DFT results

PBEsol+DMFT run on orthorhombic Ga3FeMg2 in Cmcm, (110) surface plane, 9.0 Å thick finished: largest persistent d-electron local moment in the paramagnet = 1.562 μB, largest instantaneous d-electron local moment = 2.179 μB, quasiparticle mass enhancement factor m*/mb = 2.390
PET-OMAD-S (machine-learned potential) run on Nb3Al8 in C2/m (remark: without LO-TO splitting) finished: top zone-centre optical mode = 350 cm⁻¹
DFT-HSE06 run on trigonal Zn2BeSe3 in P3m1 finished: bulk modulus B0 = 67 GPa
PBEsol+DMFT run on tetragonal Al8Ni4Co3Mn in I4/mmm finished: largest persistent d-electron local moment in the paramagnet = 0.373 μB, largest instantaneous d-electron local moment = 1.828 μB, quasiparticle mass enhancement factor m*/mb = 1.387
DFT-HSE06 run on Cr2GaSe4 in Fd-3m, neutral Se interstitial, 28-atom cell finished: electronic density of states near the Fermi level (within about 0.4 eV) = 0.230 states/eV per atom, spin polarisation in the vicinity of the Fermi level = 38.18 %, cell spin magnetic moment = 25.86 μB, maximum site-projected spin moment = 3.402 μB
r2SCAN-L run on cubic InNi3 in Pm-3m finished: electronic density of states near the Fermi level (within about 0.4 eV) = 0.897 states/eV per atom, spin polarisation in the vicinity of the Fermi level = -37.71 %, maximum site-projected spin moment = 0.287 μB
DFT-HSE06 run on La4LuScO9 in Cm, Cl substituting for O (site 1 of 9), 1 in 18 finished: lattice parameter a = 19.35 Å, length of lattice vector b = 3.974 Å, unit-cell edge length c = 6.464 Å, mean shortest interatomic distance from the doping site = 2.674 Å, per-atom volume change ΔV/V0 = 3.163 %
B1WC run on monoclinic ordered Rb0.5K0.5FeSe2 in C2 finished: calculated largest gap near EF = 1.919 eV, calculated gap between the highest occupied and lowest unoccupied levels = 1.919 eV, maximum site-projected spin moment = 3.457 μB
DFT-PBEsol run on tetragonal SnIr2Sc3 in P4/mmm, neutral V(Ir) defect, 24-atom supercell finished: electronic density of states near the Fermi level (within about 0.4 eV) = 0.587 states/eV per atom
r2SCAN+D3(BJ) run on trigonal ordered CsYS1.5Te0.5 in P3m1, (11-20) surface plane, 4.1 Å thick finished: calculated minimum vertical band gap = 2.817 eV
MACE-MPA-0 (machine-learned potential) run on α-NbO2 in I41/a, neutral O vacancy (site 3 of 4), 48-atom cell, O-rich finished: E_f = 5.15 eV
HSE06+D3(BJ) run on γ-InSe in R3m finished: calculated largest gap near EF = 1.138 eV, calculated gap between the highest occupied and lowest unoccupied levels = 1.138 eV; vs measured: band gap = 1.32 eV (rhombohedral, indirect)